We ran DFT-r2SCAN on LaYIr₂As₂ in Imm2 ((1,1) superlattice) and found that its ΔE_f is -1.15 eV/atom.
When Sr₄BiSbBr₂ in P2₁/m ((2,2) superlattice) is calculated with mBEEF, the electron effective mass m* is 0.29 m₀.
We ran MACE-MPA-0 (machine-learned potential) on KTiO₃ in C2/m and found that its ΔE_f is -2.41 eV/atom.
When Li₂Au₂Ni in P4/mmm ((1,1) superlattice) is calculated with DFT (LDA) (remark: doubtful: it includes the strain energy of another functional's geometry), the ΔE_f is -0.21 eV/atom.
When Sr₂AlInSn₃ in Cm ((1,1) superlattice) is calculated with DFT-r2SCAN, the calculated band gap is 0.00 eV.
We ran DFT-r2SCAN on Cu₂Ni₂InSb in Imm2 ((1,1) superlattice) and found that its V/N is 14.5 Å^3/atom.
We ran DFT-HSE06 on ScNbN₂ in R3m and found that its V/N is 10.8 Å^3/atom.
We ran DFT-HSE06 on a 2D form of Ge₂SeTe (180°-twisted bilayer with Se directly above non-interfacial Ge) and found that its calculated band gap is 0.00 eV.
When V₂CGe MAX phase is calculated with optB88-vdW, the calculated band gap is 0.00 eV. Measurements on it find a band gap of 0 eV (MAX phase, a metal, no gap).
We ran DFT-HSE06 on La2NiCuAs2 in P-6m2 and found that its ΔE_f is -1.17 eV/atom.
We ran DFT-PBEsol on Co₄CuAg in P4/nmm ((2,2) superlattice) and found that its V/N is 11.7 Å^3/atom.
We ran BEEF-vdW on CrCo2In in Fm-3m and found that its net magnetization is 0.80 μB/atom. Experiment gives it a saturation moment per atom of 0.295 μB (L2_1, 5 K).
When a sheet of SnAsSe3 (two layers, turned 180°, Se over Se) is calculated with rev-vdW-DF2, the electronic density of states near the Fermi level (within about 0.2 eV) is 0.531 states/eV per atom and the bilayer E_bind per unit area is 0.233 J m⁻².
We ran DFT-HSE06 on Ca₂LiCdGa₆ in P4̄m2 ((1,1) superlattice) (remark: doubtful: it includes the strain energy of another functional's geometry) and found that its ΔE_f is -0.39 eV/atom.
When LaScAg₂Cd₂P₄ in P3m1 ((2,2) superlattice) is calculated with PBEsol0, the calculated band gap is 1.67 eV.
When V₂RuPt in Pmmm ((1,1) superlattice) is calculated with DFT-r2SCAN, the ρ is 11.99 g/cc, the average nearest-neighbor distance is 2.643 Å, the lattice parameter along the a axis is 2.753 Å, the length of lattice vector b is 3.637 Å, the unit cell dimension c is 5.507 Å and the Pt–neighbour distance averaged over the 12 closest atoms is 2.717 Å.